Computed values

Calculations on C10H9Cl4N3Pt (space group P21/m) with r²SCAN+rVV10 yield an enthalpy of formation of -0.20 eV/atom.